{"formula": "ordered Ba0.5Ca0.5TiO3", "sg": "I-42m", "case": "(100)-plane biaxial strain: +2.4%", "xc": "GGA-PBEsol", "mean in-plane stress, positive in tension [GPa]": 8.171}
{"formula": "ordered Cd0.5Zn0.5Sn2O5", "sg": "Amm2", "case": "(010)-plane biaxial strain: +2%", "xc": "r²SCAN", "mean in-plane stress, positive in tension [GPa]": 4.709}
{"formula": "ordered Hf0.5Zr0.5SiO4", "sg": "I-4m2", "case": "(110)-plane biaxial strain: -2%", "xc": "GGA-PBEsol", "mean in-plane stress, positive in tension [GPa]": -6.920}
{"formula": "ordered Hf0.75Zr0.25O2", "sg": "Pmm2", "case": "(010)-plane biaxial strain: +3%", "xc": "GGA-PBEsol", "mean in-plane stress, positive in tension [GPa]": 7.081}
{"formula": "Ge3Si3N8", "sg": "Pm", "case": "-2.4% biaxial strain in the (100) plane", "xc": "GGA-PBE", "mean in-plane stress, positive in tension [GPa]": -9.820}
{"formula": "PbSnSeTe", "sg": "P21/m", "case": "(100)-plane biaxial strain: -2.4%", "xc": "GGA-PBEsol", "mean in-plane stress, positive in tension [GPa]": -2.444}
{"formula": "In4AlGaSb6", "sg": "P3m1", "case": "-2.4% biaxial strain in the (0001) plane, other dimensions held", "xc": "GGA-PBE", "mean in-plane stress, positive in tension [GPa]": -2.597}
{"formula": "BiCuSeCl2", "sg": "Cmcm", "case": "(001)-plane biaxial strain: +2.4%", "xc": "rev-vdW-DF2", "remark": "doubtful", "mean in-plane stress, positive in tension [GPa]": 1.127}
{"formula": "ordered Ba0.5Sr0.5HfO3", "sg": "P4/mmm", "case": "(001)-plane biaxial strain: +1.5%", "xc": "GGA-PBEsol", "mean in-plane stress, positive in tension [GPa]": 5.635}
{"formula": "CsSnI2Br", "sg": "P4/mmm", "case": "+2.4% biaxial strain in the (001) plane, other dimensions held", "xc": "DFT-LDA", "mean in-plane stress, positive in tension [GPa]": 1.172}
{"formula": "wurtzite zinc sulfide", "sg": "P63mc", "case": "(11-20)-plane biaxial strain: -2.4%", "xc": "revPBE", "remark": "doubtful", "mean in-plane stress, positive in tension [GPa]": -2.908}
{"formula": "copper indium aluminum oxide Cu3In2AlO6", "sg": "C2/m", "case": "(010)-plane biaxial strain: +4.5%", "xc": "GGA-PBEsol", "mean in-plane stress, positive in tension [GPa]": 13.39}
{"formula": "intermetallic RhCu3", "sg": "Cmmm", "case": "(001)-plane biaxial strain: -1.5%", "xc": "GGA-PBE", "remark": "doubtful", "mean in-plane stress, positive in tension [GPa]": -3.333}
{"formula": "HfSSe", "sg": "P2/m", "case": "(100)-plane biaxial strain: -3%", "xc": "PBE+D3(BJ)", "mean in-plane stress, positive in tension [GPa]": -5.199}
{"formula": "ordered Ga0.5Al0.5Sb", "sg": "C2/m", "case": "(001)-plane biaxial strain: -1%", "xc": "r²SCAN", "mean in-plane stress, positive in tension [GPa]": -1.050}
{"formula": "ordered Ga0.75Al0.25As", "sg": "Cm", "case": "(010) biaxial strain, ε_∥ = -4.5%, ε_⊥ = 0", "xc": "DFT-LDA", "mean in-plane stress, positive in tension [GPa]": -9.906}
{"formula": "In3AlO6", "sg": "R3", "case": "+1.6% biaxial strain in the (0001) plane, other dimensions held", "xc": "GGA-PBE", "mean in-plane stress, positive in tension [GPa]": 6.449}
{"formula": "Ir2ZnSi2", "sg": "P-3m1", "case": "+0.5% biaxial strain in the (0001) plane", "xc": "GGA-PBE", "remark": "doubtful", "mean in-plane stress, positive in tension [GPa]": 0.366}
{"formula": "ordered BaZr0.5Ti0.5O3", "sg": "Pmm2", "case": "(001) biaxial strain, ε_∥ = -2.25%, ε_⊥ = 0", "xc": "GGA-PBE", "mean in-plane stress, positive in tension [GPa]": -9.319}
{"formula": "intermetallic Sr2Ag5Zn5", "sg": "P6mm", "case": "(0001)-plane biaxial strain: +1%", "xc": "GGA-PBE", "mean in-plane stress, positive in tension [GPa]": 0.956}
{"formula": "SnGe4Si", "sg": "Imm2", "case": "(001)-plane biaxial strain: +2%", "xc": "GGA-PBE", "mean in-plane stress, positive in tension [GPa]": 1.944}
{"formula": "TaCu3Te3Se", "sg": "R3m", "case": "(10-10)-plane biaxial strain: +1.2%", "xc": "GGA-PBEsol", "remark": "doubtful", "mean in-plane stress, positive in tension [GPa]": 0.845}
{"formula": "ordered In0.4Ga0.6Sb", "sg": "I-4m2", "case": "(001)-plane biaxial strain: +2.4%", "xc": "GGA-PBEsol", "mean in-plane stress, positive in tension [GPa]": 1.522}
{"formula": "L10 ZnPt", "case": "(001) biaxial strain, ε_∥ = +2%, ε_⊥ = 0", "xc": "DFT-LDA", "remark": "doubtful", "mean in-plane stress, positive in tension [GPa]": 8.943}
{"formula": "Ge2Ga2Te5", "sg": "P-3m1", "case": "(0001)-plane biaxial strain: +0.8%", "xc": "rev-vdW-DF2", "mean in-plane stress, positive in tension [GPa]": 0.590}
{"formula": "In2NAs", "sg": "Pmn21", "case": "(001)-plane biaxial strain: +2.4%", "xc": "GGA-PBE", "mean in-plane stress, positive in tension [GPa]": 2.906}
{"formula": "phenacite-type germanium nitride", "case": "(0001)-plane biaxial strain: +1%", "xc": "GGA-PBE", "mean in-plane stress, positive in tension [GPa]": 3.824}
{"formula": "6H-silicon carbide", "case": "(11-20) biaxial strain, ε_∥ = +2.4%, ε_⊥ = 0", "xc": "GGA-PBEsol", "mean in-plane stress, positive in tension [GPa]": 12.65}
{"formula": "Ti5Ge3", "sg": "P63/mcm", "case": "-3% biaxial strain in the (11-20) plane", "xc": "GGA-PBEsol", "mean in-plane stress, positive in tension [GPa]": -9.255}
{"formula": "ordered Sn0.5Ge0.5O2", "sg": "P21/c", "case": "(100) biaxial strain, ε_∥ = +1.5%, ε_⊥ = 0", "xc": "GGA-PBE", "mean in-plane stress, positive in tension [GPa]": 5.364}
{"formula": "beta-NaFeO2-type zinc germanium nitride", "case": "(001)-plane biaxial strain: -3%", "xc": "GGA-PBEsol", "remark": "doubtful", "mean in-plane stress, positive in tension [GPa]": -13.15}
{"formula": "In2GaSb3", "sg": "I-4m2", "case": "+3% biaxial strain in the (001) plane", "xc": "GGA-PBE", "mean in-plane stress, positive in tension [GPa]": 1.569}